Computed values

r²SCAN+rVV10 gives the (101) surface of Ba2MnS3 (space group Pnma) (ending in Mn over 2 S) a filled surface-state level above Ev of 0.31 eV and a half the trace of the surface stress tensor (tensile positive) of 0.6 N/m.
r²SCAN+rVV10 gives the (30-2) surface of Tl2PbGeS4 (space group P21/c) (ending in S (out of TlPbGeS3) over half a plane of TlS, Tl0.5Pb0.5Ge0.5S0.5 (out of TlPbGeS3), Tl0.5Pb0.5Ge0.5S2.5 (out of TlPbGeS3), half a plane of TlS, TlS, TlPbGeS2 (out of TlPbGeS3) and TlPbGeS3) a filled surface-state level above Ev of 0.10 eV and a half the trace of the surface stress tensor (tensile positive) of 0.2 N/m.
r2SCAN meta-GGA predicts that the (110) face of Ba2HfSnO6 (space group Fm-3m) (outermost layer a half layer of O, subsurface Ba2HfSnO2) has a filled surface-state level above Ev of 0.41 eV, an E_CBM − ESS (lowest unoccupied surface state) of 1.43 eV and a half the trace of the surface stress tensor (tensile positive) of 0.2 N/m.
r2SCAN meta-GGA predicts that the (001) face of Mg3Ta2O8 (space group C2/c) (outermost layer a half layer of Mg, subsurface 2 O) has a filled surface-state level above Ev of 0.56 eV and a half the trace of the surface stress tensor (tensile positive) of 1.1 N/m.
r2SCAN meta-GGA gives the (001) face of Sr3Sn2O7 (space group Cmcm) (outermost layer a half layer of O, subsurface Sr3Sn2O3) a filled surface-state level above Ev of 0.53 eV, an E_CBM − ESS (lowest unoccupied surface state) of 0.43 eV and a half the trace of the surface stress tensor (tensile positive) of 0.9 N/m.
r2SCAN meta-GGA predicts that the (110) surface of Ba2ZrTiO6 (space group Fm-3m) (ending in 2 O over Ba2ZrTiO2) has a filled surface-state level above Ev of 0.42 eV and a half the trace of the surface stress tensor (tensile positive) of -1.1 N/m.
r2SCAN meta-GGA predicts that the (11-1) surface of LaMoO4F (space group C2/m) (ending in O over MoO and O) has a filled surface-state level above Ev of 0.80 eV and a half the trace of the surface stress tensor (tensile positive) of 0.4 N/m.
r²SCAN+U gives the (110) surface of Fe2O(SO4)2 (space group C2/m) (ending in half a plane of O over O, S, half a plane of O and Fe) a filled surface-state level above Ev of 0.44 eV, an E_CBM − ESS (lowest unoccupied surface state) of 0.14 eV and a half the trace of the surface stress tensor (tensile positive) of 0.3 N/m.
r2SCAN meta-GGA predicts that the (010) face of SmMoO4F (space group P21/c) (outermost layer O, subsurface O) (remark: 4f levels left out) has a filled surface-state level above Ev of 0.20 eV and a half the trace of the surface stress tensor (tensile positive) of 0.6 N/m.
r2SCAN meta-GGA predicts that the (0001) surface of ZnSbAsO6 (space group P-31c) (ending in half a plane of Zn over 3 O) has a filled surface-state level above Ev of 0.12 eV and a half the trace of the surface stress tensor (tensile positive) of -2.7 N/m.
r2SCAN meta-GGA gives the (010) surface of La(CN2)F (space group Cmcm) (ending in F over La, 2 N and 2 C) a filled surface-state level above Ev of 0.11 eV and a half the trace of the surface stress tensor (tensile positive) of 2.0 N/m.
r2SCAN meta-GGA gives the (110) face of Ba2ZnSi2O7 (space group C2/c) (outermost layer O, subsurface O and Si) a filled surface-state level above Ev of 0.82 eV and a half the trace of the surface stress tensor (tensile positive) of 0.0 N/m.